HISS run on CoAl₅ (P3̄m1), (101̄0) face, slab thickness = 12.1 Å (remark: doubtful) finished: vacuum work function = 4.12 eV
optB88-vdW run on ZrTa₂WC₄ (R3m), (112̄0) face, slab thickness = 6.3 Å finished: vacuum work function = 4.23 eV
r2SCAN+SOC run on Sr₂IrZn (R3m), (112̄0) face, slab thickness = 15.1 Å finished: vacuum work function = 2.85 eV
hybrid DFT (HSE06) run on CoPt₂Cu, (110)-oriented film, ~8 Å thick, outermost Co replaced by Rh finished: vacuum work function = 5.08 eV
DFT (r2SCAN) run on Ca2ScPd3, (101) film, about 10 Å thick (on the ordered crystal's own axes) finished: vacuum work function = 3.28 eV
DFT-PBEsol run on Nb₃WMo₂, (001)-oriented film, approximately 14 Å thick, {110} in cubic notation, with silicon replacing the outermost molybdenum finished: vacuum work function = 4.41 eV
HSEsol run on PdCuZnAl, (110)-oriented film, slab thickness of about 11 Å finished: vacuum work function = 4.86 eV
hybrid DFT (HSE06) run on TiVN (P3m1), (11-20) surface, 7.2 Å film (remark: doubtful: this k-mesh is coarse for a metal) finished: vacuum work function = 3.12 eV